cubic BaNbO3(100) grown on hexagonal Ti2AlC(0001) | r2SCAN+rVV10 | ideal work of separation: 2.73 J/m^2 | shortest interatomic distance across the interface: 2.08 Å | CPD: -2.30 eV
pyrite-type palladium diantimonide (100) grown on hexagonal PtSn(10-11) | r2SCAN+rVV10 | ideal work of separation: 1.85 J/m^2 | shortest interatomic distance across the interface: 2.71 Å | CPD: -0.24 eV